Calculated properties

According to PET-MAD-S 1.6+D3(BJ) (machine-learned potential), In3GaAs2Sb2 in Amm2 has an energy of formation of -0.3 eV/atom.
At the SOGGA level, LaCoNiGa5 in Imm2 shows an energy of formation of -0.6 eV/atom.
According to PET-MAD-S 1.6 (machine-learned potential), BeZn3S4 in P-43m has an energy of formation of -1.1 eV/atom.
At the LDA level, Nb2WSi6 in C222 shows an energy of formation of -0.6 eV/atom.
According to PET-OMAD-S (machine-learned potential), Ag5Cu2Al7 in P-6m2 has an energy of formation of -0.1 eV/atom.
According to r2SCAN, cubic Laves phase YbIr2 (remark: doubtful: two programs disagree under PBEsol) has an energy of formation of -0.8 eV/atom.
At the LDA level, Mg2HfO4 in C2/m (remark: doubtful: it includes the strain energy of another functional's geometry) shows an energy of formation of -3.4 eV/atom.
At the optPBE-vdW level, a sheet of Sn4PtS5Se5 in Cm (1 layer) (remark: doubtful: it includes the strain energy of another functional's geometry) shows an energy of formation of -0.3 eV/atom.
According to r2SCAN+SOC, SrCaRuCuZn6 in Cm (remark: doubtful: it includes the strain energy of another functional's geometry) has an energy of formation of -0.2 eV/atom.
At the SevenNet-l3i5 (machine-learned potential) level, Al3NiTe4Br4 in P1 (remark: doubtful: it includes the strain energy of another functional's geometry) shows an energy of formation of -0.6 eV/atom.
At the vdW-DF2 level, a nanosheet of Cu2Sb2Se5 in C2/m (1L nanosheet) shows an energy of formation of -0.1 eV/atom.
According to r2SCAN+SOC, Ca2Ag in P-62m (remark: doubtful: it includes the strain energy of another functional's geometry) has an energy of formation of -0.2 eV/atom.